Calculated properties

Cr4OF11 [P1] | r²SCAN+U | distance to the convex hull: 61 meV per atom | D_calc: 3.92 g/cm3